With vdW-DF3-opt2, we obtain for the (101) face of Sc3CuAl2 in #123 (slab thickness = 15.3 Å) a work function of 3.89 eV.
Calculations on Pb substituting for Bi in half-Heusler DyPdBi (sublattice concentration 1/8) with DFT-PBEsol yield a density of states within about 0.4 eV of the Fermi level of 1.866 states/eV per atom, a spin polarisation near the Fermi level of -81.01 %, a net spin moment of the cell of 38.92 μB and a largest spin moment on one atom of 4.755 μB.
Calculations on vanadium substituting for Ga in zinc-blende GaP (sublattice concentration 1/27) with hybrid DFT (HSE06) yield a net spin moment of the cell of 2 μB and a largest spin moment on one atom of 1.825 μB.
Calculations on Sr3MgIn2 in P2/m with rev-vdW-DF2 yield a density of states within about 0.4 eV of the Fermi level of 0.698 states/eV per atom.
With SCAN+rVV10, we obtain for a neutral Ca vacancy (site 2 of 2) in Ca3Pd4Al4 in #121 (supercell of 33 atoms) a density of states within about 0.4 eV of the Fermi level of 0.460 states/eV per atom.
With HISS+SOC, we obtain for a neutral S-on-Mo antisite in WMo2SnS8 in P-6m2 (48-atom cell) (remark: doubtful: the run may have ended in a false, metastable or unconverged electronic or spin state) a calculated widest gap near the Fermi level of 0.215 eV and a calculated gap between filled and empty levels of 0.215 eV.
With HISS+SOC, we obtain for the (010) surface of LaInPo2 in Amm2 (8.9 Å film) a calculated smallest direct gap of 0.951 eV.
Calculations on Au3Cu7 in P-1 with DFT (r2SCAN) yield a lattice constant a of 3.762 Å, a lattice constant b of 5.334 Å and a lattice constant c of 7.069 Å.
Calculations on a neutral In vacancy in InAu2Bi in #6 (supercell of 24 atoms) with hybrid DFT (HSE06) yield a density of states within about 0.4 eV of the Fermi level of 0.361 states/eV per atom.
Calculations on a neutral Ga vacancy in Rh5Ga2Ge in Pbam (32-atom cell, from the pure elements) with DFT (r2SCAN) yield a defect formation energy of 3.24 eV.
Calculations on a neutral Sm vacancy in SmSF in P4/nmm (24-atom cell) with hybrid DFT (HSE06) yield a net spin moment of the cell of 32.01 μB and a largest spin moment on one atom of 4.946 μB.
With MS0, we obtain for a neutral Li interstitial in Ba4PbSn3O12 in #229 (vs. pure elements, 40 atoms/cell) (remark: doubtful: it includes the strain energy of another functional's geometry) a defect formation energy of -0.31 eV.
With DFT (r2SCAN), we obtain for Fe substituting for Co (site 1 of 2) in Mn2IrCo2NiGa2 in #115 (sublattice concentration 1/8) a density of states within about 0.4 eV of the Fermi level of 0.450 states/eV per atom, a spin polarisation near the Fermi level of 33.57 %, a net spin moment of the cell of 36.55 μB and a largest spin moment on one atom of 3.427 μB.
Calculations on the (001) face of Ta3Nb8 in #12 (slab thickness = 6.2 Å) with rev-vdW-DF2 (remark: doubtful: it includes the strain energy of another functional's geometry) yield a surface energy of 2.81 J/m².
Calculations on La3Ru2Sn7 in #10 with r²SCAN+SOC yield a density of states within about 0.4 eV of the Fermi level of 0.586 states/eV per atom.
With DFT-PBEsol, we obtain for the (100) face of Sr2MnO3Cl in #129 (slab thickness = 3.9 Å) (remark: doubtful: the result may have an error that comes from the set-up or the analysis) a largest spin moment on one atom of 3.135 μB.